Compound  Space group  Functional  Result
tetragonal Sr₂GaAuN  P4/mmm, #123  PBEsol  c33 118.4 GPa; c44 32.30 GPa; polarization-averaged intraband plasma energy 4.434 eV; Drude ħω_p (ab-plane component) 4.509 eV; intraband plasma frequency ωp (E ∥ c) 4.278 eV; direction-averaged resistivity scaling figure of merit (ρ0λ) 15.48 10⁻¹⁶ Ω m²
rhombohedral BaCaSe₂  R3̄m, #166  r2SCAN  c33 75.98 GPa; c44 34.47 GPa; Poisson's ratio (Voigt–Reuss–Hill average) 0.246; isotropic aggregate VP 4.250 km s⁻¹; polycrystalline shear wave velocity 2.466 km s⁻¹; θD^el 258.7 K